Computed values

Within LC-ωPBE-D3(BJ)/SMD//B3LYP-D4, the aqueous-phase hydrolysis of the Ta-O linkage by H3O⁺ in the TaO(OH)2-OTaO(OH)2 cluster representing Ta2O5 (hydrolytic pathway, 1 M etchant, 2 added explicit waters) (remark: this method missed its lab check; no saddle was found, so a constrained structure stands in for it; includes the metal's uptake of water; the metal may hold too few waters; forms with a further bridge, which can be much lower, were left out) is found to have a transition-state Gibbs energy with respect to the separated reactants (Ta–O scission, 25 °C) of -30.2 kJ/mol.

water-induced Sn–O bond scission in aqueous Sn(OH)-OSnOH (a molecular model of SnO) (hydrolyzed in pure water, 3 more waters included explicitly) was studied in r2SCAN-D4/SMD//B3LYP-D4 (remark: this method missed its lab check; no saddle was found, so a constrained structure stands in for it; includes the metal's uptake of water; the metal may hold too few waters; forms with a further bridge, which can be much lower, were left out), where its transition-state Gibbs energy with respect to the separated reactants (Sn–O scission, 25 °C) equals -64.2 kJ/mol.